C15 LaRh2 in Fd-3m, substitutional Ag on the Rh site (Ag_Rh), sublattice concentration 1/16 by DFT (PBEsol) → substitution energy 0.72 eV
Al5 As5 In2 Sb2 in Cm, substitutional Sn on the In site (Sn_In) (site 2 of 2), sublattice concentration 1/6 by r2SCAN meta-GGA (remark: doubtful) → substitution energy 1.37 eV